GaP (gallium phosphide), Si at the Ga position next to Te at the P position, charge +1, spin 1/2, about C3v symmetry, nucleus: P with 4 Ga at 2.36 to 2.37 Å, 5.88 Å from the atom with the most spin, mean of 6 alike; r2SCAN on HSE06 geometries (remark: this charge is never the stable one; rough, as it's sensitive to the k-mesh; the isotropic part lacks core polarization); isotropic hfcc a(³¹P): 18.2 MHz; dipolar ³¹P hyperfine coupling T (A∥ = A_iso + 2T): 1.07 MHz
InP (indium phosphide), antisite P on the In sublattice next to an In vacancy, charge 0, spin 1/2, about Cs symmetry, nucleus: P with 4 In at 2.56 to 2.58 Å, 4.07 Å from the atom with the most spin, mean of 2 alike; DD-PBE0 on HSE06 geometries (remark: a lower, rearranged state exists; the isotropic part lacks core polarization); isotropic hfcc a(³¹P): 29.4 MHz; dipolar ³¹P hyperfine coupling T (A∥ = A_iso + 2T): 16.2 MHz